Calculated properties

r2SCAN+rVV10 run on short-circuited IrAl(110)/wurtzite AlN(0001)/IrAl(110) capacitor, 8 cation planes thick, CsCl-type IrAl strained to fit the film, abrupt single-domain model, polarized from bottom to top, with one N vacancy in the outermost layer at the bottom interface, one per 83 Å², neutral cell (remark: not checked against measurements; the electrode is strained by up to 5.8%; an electrode reconstructed) finished: defect formation energy of the vacancy (chemical potential from N2 at 0 K, no correction applied) = 2.39 eV, electron donation from the defect to the bottom electrode (BE) atoms by Bader partitioning = 2.01, Bader electron transfer from the defect to the top electrode atoms = -0.06
PBEsol on r2SCAN+rVV10 geometries run on a shorted capacitor of wurtzite Al0.67Sc0.33N (0001) between Ti-ended TiN(111) electrodes, 8 cation planes thick, ordered alloy with zigzag chains of the rarer cation, rock-salt TiN strained to fit the film, abrupt single-domain model, polarized from bottom to top, with one N vacancy in the layer of cation plane 7 from the bottom, one per 55 Å², neutral cell (remark: not checked against measurements; the electrode is strained by up to 5.6%) finished: defect formation energy of the vacancy (chemical potential from N2 at 0 K, no correction applied) = 3.91 eV
RPBE on r2SCAN+rVV10 geometries run on MFM capacitor at V = 0 (film: Pca21 ZrO2 (111), both electrodes: Ru (0001)), 6 cation planes thick, hcp Ru strained to fit the film, abrupt single-domain model, polarization counted from cubic fluorite, polarized from bottom to top, with one O vacancy just above cation plane 5 from the bottom (by its place in the cubic fluorite), on a site that is fourfold in the bulk, one per 46 Å², neutral cell (remark: not checked against measurements) finished: defect formation energy of the vacancy (chemical potential from O2 at 0 K, no correction applied) = 4.98 eV
RPBE on r2SCAN+rVV10 geometries run on shorted parallel-plate capacitor made of (0001)-oriented WZ AlN and (101)-oriented, oxygen-terminated RuO2 electrodes, 8 cation planes thick, rutile RuO2 strained to fit the film, single domain, polarized from bottom to top, with one N vacancy in the outermost layer at the top interface, one per 50 Å², neutral cell (remark: not checked against measurements; an electrode reconstructed) finished: defect formation energy of the vacancy (chemical potential from N2 at 0 K, no correction applied) = 3.27 eV